SnBaO2 in P2_1/c | SevenNet-l3i5 (machine-learned potential) | volume per atom: 20.6 Å³/atom
Pd3Ir2 (001) in Immm, 20.3 Å thick layer | vdW-DF-cx | electronic density of states near the Fermi level (within about 0.2 eV): 1.432 states/eV per atom
RhVHf2 (110) in P4/mmm, 4.5 Å thick layer | PBE | electronic density of states near the Fermi level (within about 0.2 eV): 1.134 states/eV per atom
Al2AgCo in P4mm | MACE-MPA-0 (machine-learned potential) | E_f: -0.12 eV per atom
NbAs (100) in I4_1md, 3.4 Å thick layer | SCAN | work function: 4.93 eV
Sc2TeSe in P3m1, S substituting for Te (site 2 of 3), 1 in 9 | LDA (remark: doubtful: it includes the strain energy of another functional's geometry) | substitutional energy: -1.84 eV
Zn2MgS3 in P3m1 | WC | calculated maximum bandgap in the neighbourhood of the Fermi energy: 2.207 eV | calculated gap between the highest occupied and lowest unoccupied levels: 2.207 eV
InSbSeTe2 in R3m, 2D sheet, 1-layer-thick film | r2SCAN+D3(BJ) | hole effective mass (harmonic mean over directions): 0.346 mₑ